First-principles data

Compound & Space group & Case & Method & Result \\
\hline
TaWGeSi3 & No. 99 & biaxially strained by +1.6% in the (100) plane & rev-vdW-DF2 & electronic density of states near the Fermi level (within about 0.2 eV) 0.241 states/eV per atom \\
BaMgAu2Zn2 & No. 164 & with the lattice vectors of BaMgAu2Al2 & HSE06 hybrid DFT & electronic density of states near the Fermi level (within about 0.2 eV) 0.408 states/eV per atom \\
Sr2AuGe & Amm2 & on the lattice of Sr2IrGe & WC & electronic density of states near the Fermi level (within about 0.2 eV) 0.670 states/eV per atom; average electron speed at the Fermi level 3.613 10⁵ m/s \\
PdSe2F & No. 20 & uniaxial [100] strain of +2% & r2SCAN+rVV10 & electronic density of states near the Fermi level (within about 0.2 eV) 0.484 states/eV per atom; strain energy 0.885 meV/atom; stress along the uniaxial loading direction (positive for tension) 0.781 GPa \\
Ga2NSb & No. 26 & uniaxial [100] strain of +2.4% & DFT (PBEsol) & electronic density of states near the Fermi level (within about 0.2 eV) 0.199 states/eV per atom; strain energy 2.441 meV/atom; stress along the uniaxial loading direction (positive for tension) 1.829 GPa \\
Sn3Si6C & Imm2 & - & OFR2 & electronic density of states near the Fermi level (within about 0.2 eV) 0.125 states/eV per atom \\
Ti6In2N & No. 225 & - & rev-vdW-DF2 & electronic density of states near the Fermi level (within about 0.2 eV) 1.476 states/eV per atom \\
MoNiSn & No. 194 & - & N12-SX & electronic density of states near the Fermi level (within about 0.2 eV) 0.669 states/eV per atom \\
HfSnSe2Te2 & No. 164 & uniaxial [0001] strain of -3.6% & HSE06+D3(BJ) & electronic density of states near the Fermi level (within about 0.2 eV) 0.124 states/eV per atom \\
Ti3Mo3Au2 & No. 155 & - & MS-PBEl & electronic density of states near the Fermi level (within about 0.2 eV) 0.973 states/eV per atom \\
CaLaZnIn & F-43m & - & DFT (PBEsol) & electronic density of states near the Fermi level (within about 0.2 eV) 0.538 states/eV per atom; average electron speed at the Fermi level 4.233 10⁵ m/s; polycrystalline shear modulus in the Voigt-Reuss-Hill approximation 27.56 GPa; E_VRH 69.13 GPa; c11 70.51 GPa; c12 35.06 GPa \\
Ti3Al2 & No. 166 & - & r2SCAN meta-GGA & electronic density of states near the Fermi level (within about 0.2 eV) 0.544 states/eV per atom; spin polarisation in the vicinity of the Fermi level -25.18 %; max. atomic spin moment ms 0.843 Bohr magnetons \\